{"formula": "near-interfacial V_O in a stack of nitrided SiO2 on the polar basal planes of 4H-SiC", "case": "interface 1: nitrided SiO2/4H-SiC(0001), Si face, depth into amorphous SiO2: 3.0 Å, site coordination: 2 Si", "xc": "HSE", "remark": "one site in one model", "total spin magnetic moment (q = +2) [μB]": 0.00, "shortest Si-Si distance across the vacancy in charge state +2 [Å]": 3.75}
{"formula": "oxygen vacancy with adjacent nitrogen substitution (2 N for 2 O) close to the interface of amorphous SiO2 on amorphous InGaZnO4 (model 2)", "case": "d_int = 2.3 Å (in a-InGaZnO4, from interface #1)", "xc": "HSE", "remark": "one site in one model; the defect moves or rebonds away from this site", "total spin magnetic moment (q = 0) [μB]": 0.00}